Simulation summary

ZnHf<sub>2</sub>Se<sub>4</sub> (#227) by r2SCAN => crystal density 7.55 g/cm3, formation energy with respect to competing phases 121 meV per atom, atomization energy per atom 4.69 eV per atom, density of states at the Fermi level 0.54 per eV per atom
Ti4Ag9C3 (R-3m) by r2SCAN => crystal density 8.30 g/cm3, formation energy with respect to competing phases 34 meV per atom, atomization energy per atom 4.59 eV per atom, density of states at the Fermi level 0.31 per eV per atom
Mg<sub>2</sub>TeSe (#194) by r2SCAN+rVV10 => crystal density 4.58 g/cm3, formation energy with respect to competing phases 46 meV per atom, atomization energy per atom 3.41 eV per atom
BiSiTe<sub>3</sub> (#148) by r2SCAN+rVV10 => crystal density 6.12 g/cm3, formation energy with respect to competing phases -37 meV per atom, atomization energy per atom 3.20 eV per atom
c-titanium disulfide, no spin by r2SCAN+rVV10 => crystal density 3.21 g/cm3, atomization energy per atom 5.19 eV per atom, density of states at the Fermi level 0.027 per eV per atom [measured: TiS2 (CdI2 type, P-3m1): density 3.242 g/cm³ (single crystal, measured density), cohesive energy 326.2 kcal/mol, or 4.715 eV per atom]
Na3GaV2O4 (C2/m) by r2SCAN => crystal density 4.07 g/cm3, formation energy with respect to competing phases 57 meV per atom, atomization energy per atom 4.58 eV per atom, density of states at the Fermi level 0.21 per eV per atom
Co<sub>4</sub>GaAl<sub>3</sub> (#229) by r2SCAN => crystal density 7.00 g/cm3, formation energy with respect to competing phases 2 meV per atom, atomization energy per atom 4.51 eV per atom, density of states at the Fermi level 0.20 per eV per atom
GaSO3Cl2F (P-1) by r2SCAN+rVV10 => crystal density 2.57 g/cm3, formation energy with respect to competing phases 47 meV per atom, atomization energy per atom 3.77 eV per atom
AcBi<sub>2</sub> (#12) by r2SCAN+rVV10 => crystal density 10.29 g/cm3, formation energy with respect to competing phases 0 meV per atom, atomization energy per atom 3.84 eV per atom, density of states at the Fermi level 0.39 per eV per atom
Y<sub>4</sub>Sb<sub>3</sub>Te<sub>5</sub> (#115) by r2SCAN+rVV10 => crystal density 6.68 g/cm3, formation energy with respect to competing phases 31 meV per atom, atomization energy per atom 4.52 eV per atom, density of states at the Fermi level 0.15 per eV per atom
RuBe<sub>2</sub>Si (#123) by PBEsol => crystal density 5.77 g/cm3, formation energy with respect to competing phases 212 meV per atom, density of states at the Fermi level 0.21 per eV per atom
AlWO<sub>4</sub> (#12) by r2SCAN+U+rVV10 => crystal density 7.72 g/cm3, formation energy with respect to competing phases -30 meV per atom [measured: density 7.69 g/cm³ (single crystal)]
RbTlAl<sub>2</sub>O<sub>4</sub> (#61) by r2SCAN => crystal density 5.47 g/cm3, formation energy with respect to competing phases 2 meV per atom, atomization energy per atom 5.23 eV per atom
MgNb<sub>2</sub>O<sub>4</sub> (#194) by r2SCAN => crystal density 5.41 g/cm3, formation energy with respect to competing phases 96 meV per atom, atomization energy per atom 6.36 eV per atom
Ta<sub>2</sub>W<sub>2</sub>B (#63) by r2SCAN => crystal density 17.06 g/cm3, atomization energy per atom 8.02 eV per atom, density of states at the Fermi level 0.326 per eV per atom
Cs<sub>4</sub>OCl<sub>2</sub> (#65) by r2SCAN+rVV10 => crystal density 3.34 g/cm3, formation energy with respect to competing phases 59 meV per atom, atomization energy per atom 3.03 eV per atom
RbKPt (#62) by r2SCAN+rVV10 => crystal density 5.41 g/cm3, formation energy with respect to competing phases 147 meV per atom, atomization energy per atom 2.62 eV per atom
Cs<sub>6</sub>Pt<sub>7</sub>Ge<sub>7</sub> (#174) by vdW-DF3-opt2 => crystal density 7.24 g/cm3, formation energy with respect to competing phases 141 meV per atom, density of states at the Fermi level 0.48 per eV per atom
Rb<sub>3</sub>LaMo<sub>2</sub>O<sub>8</sub> (#4) by r2SCAN+U => crystal density 4.66 g/cm3
CsCuPTe<sub>2</sub>Se (#14) by r2SCAN => crystal density 4.72 g/cm3, formation energy with respect to competing phases 51 meV per atom, atomization energy per atom 2.98 eV per atom
ScNb<sub>4</sub>C<sub>4</sub>H (#87) by r2SCAN => crystal density 6.75 g/cm3, formation energy with respect to competing phases 13 meV per atom, atomization energy per atom 6.96 eV per atom, density of states at the Fermi level 0.37 per eV per atom
Ag<sub>4</sub>Mn<sub>3</sub>O<sub>8</sub> (#155) by r2SCAN+U => crystal density 6.63 g/cm3, formation energy with respect to competing phases 26 meV per atom
InS (indium monosulfide) (#166) by r2SCAN => crystal density 5.13 g/cm3, formation energy with respect to competing phases 107 meV per atom, atomization energy per atom 3.28 eV per atom [measured: InS (Pnnm): density 5.18 g/cm³]
Nb<sub>2</sub>N (diniobium nitride) (#123) by r2SCAN => crystal density 8.13 g/cm3, atomization energy per atom 6.77 eV per atom, density of states at the Fermi level 0.777 per eV per atom [measured: Nb2N (hexagonal close-packed, P63/mmc): density 8.08 g/cm³ (pycnometry)]